{"compound": "dehydrated a-SiO₂ (1.4 free OH nm⁻², strained and exposed Si)", "system": "reaction SiH3Me → SiH2Me* + H* (opening one of the surface's Si-O bonds; SiH3Me = methylsilane), surface cell area 1.45 nm², p = 10 Pa", "method": "transition-state theory on rev-vdW-DF2//r2SCAN+rVV10", "remark": "this method missed its lab check on sticking probabilities; one patch of a glass that a learned potential made; the product can fall back, so it assumes a further step that takes 1 s; the slab has a lower form", "log10(r_net / s⁻¹) per site at 150 °C, competing reactions neglected": -0.1, "log10(r_net / s⁻¹) per site at 250 °C, competing reactions neglected": -0.1, "log10(r_net / s⁻¹) per site at 350 °C, competing reactions neglected": -0.9, "log10(r_net / s⁻¹) per site at 450 °C, competing reactions neglected": -2.4}